According to r2SCAN meta-GGA, Ca3Pt2Zn9 (Immm) has an optical absorption per unit volume of a small spherical particle in water between 400 and 700 nm of 25 μm²/μm³ and an optical absorption per unit volume of a small spherical particle in water between 700 and 1350 nm of 3.6 μm²/μm³.
At the r²SCAN+U level, NaFe(PO4)F (C2/c) shows a hole effective mass at 8° from the normal to the bc plane of 1.6 m0, an effective mass of holes in the b direction of 2.5 m0 and a hole mass 8° off the c-axis of 3.9 m0.
According to r²SCAN+rVV10, CsNpSeS (P-3m1) has a minimum Np–S interatomic distance of 2.86 Å, a minimum Np–Se interatomic distance of 2.94 Å and a minimum Cs–S interatomic distance of 3.51 Å.
At the r2SCAN meta-GGA level, Y2RuAlC (P4/mmm) shows an average volume per atom of 19.1 A^3/atom.
At the r2SCAN meta-GGA level, CaPdSb (Pnma) shows an average volume per atom of 22.6 A^3/atom.
According to r²SCAN+rVV10, K2SnBr6 (P21/c) has an energy spacing of the two uppermost valence bands of 0.00 eV.
According to r2SCAN meta-GGA, langasite-type La3Zn3SbSi2O14 has a 2p orbital population per O atom (occupied states) of 5.1 and a barycentre of the filled part of the O 2p band referenced to the valence band edge Ev of -2.43 eV.
At the r2SCAN meta-GGA level, YbMn2Si2 (I4/mmm) shows a mean net atomic charge of Yb from Bader analysis of 1.44 e, a mean net atomic charge of Mn from Bader analysis of 0.32 e and a mean net atomic charge of Si from Bader analysis of -1.04 e.
According to r2SCAN meta-GGA, Sc3Rh4Sb (R-3m) has a maximum ρλ over the transport axes of 20.2 ×10⁻¹⁶ Ω m².
According to r²SCAN shifted to the HSE06 gap, CsCuC2 (P4_2/mmc) has an energy at which direct absorption first reaches 1 per micrometre of 2.92 eV, a calculated absorption onset relative to the band gap of 0.10 eV, an energy at which direct absorption first reaches 10 per micrometre of 3.28 eV, a direct optical absorption coefficient α at λ = 589 nm of 0.00 per μm and an ideal solar cell efficiency for a 0.5 μm thick absorber with direct absorption only of 5.3 %.
According to r2SCAN meta-GGA, Sc4SiCSb (Cmcm) has an ε′(633 nm) of 9.5 and an imaginary part of the dielectric function at 633 nm of 15.
At the r2SCAN meta-GGA level, Mg2Ni2Al (Immm) shows a stiffness coefficient c11 of 169 GPa, a stiffness coefficient c12 of 75.9 GPa, a stiffness coefficient c13 of 72.2 GPa, a stiffness coefficient c22 of 195 GPa, a stiffness coefficient c23 of 53.2 GPa and a stiffness coefficient c33 of 112 GPa.